An In atom (bonded to 6 O at 2.11 to 2.29 Å) in amorphous In-Ga mixed oxide with a molar In-to-Ga ratio of 1:2 (quenched sample no. 7, free of defects) was studied in r2SCAN with semicore states (remark: such values missed their lab check, which had only other elements; a learned potential made the glass), where its quadrupole coupling C_Q of ¹¹⁵In equals 120 MHz.

the gas-phase dissociative ionization e⁻ + Ni(NMe2) → Ni + NMe2⁺ (rearranged) + 2 e⁻ was studied in PBE0-D3(BJ)//ωB97X-D3(BJ) (remark: not checked against measurements; the double hybrid and the other functionals disagree), where its thermochemical threshold energy at 0 K equals 7.97 eV.

Within optB86b-vdW on r2SCAN geometries, Mn diffusion by exchange with a vacancy in ruthenium silicide (RuSi) (space group Pm-3m) (Ru-site substitutional–vacancy pair, vacancy also on the Ru site) (remark: not checked against measurements; an upper bound; sensitive to the numerical settings; activation energies built on it missed their lab check) is found to have a migration barrier (in all three dimensions) of 4.10 eV and a top of the highest hop in which the guest moves (above the lowest guest-vacancy pair) of 4.10 eV.

Within CCSD(T)//ωB97X-D3(BJ), gaseous MnMe(CO)3 (name: tricarbonyl(methyl)manganese) (remark: not checked against measurements; a large triples correction; a ground state's spin is unsure) is found to have an adiabatic ionization energy of 6.88 eV.